r2SCAN+rVV10//rev-vdW-DF2 predicts that the reaction Ru(cod)(CO)3* → Ru(cod)(CO)2* + CO* on Ru(0001) precovered with 10.1 H per nm² (1.59 nm² cell, cod: 1,5-cyclooctadiene) (remark: the same calculation in rev-vdW-DF2 missed its lab check on clean surfaces' barriers; the search may have missed a lower arrangement of the layer; the clean surface's value is doubtful) has a transition-state energy relative to that on the clean surface, both referenced to the gas phase of 0.72 eV.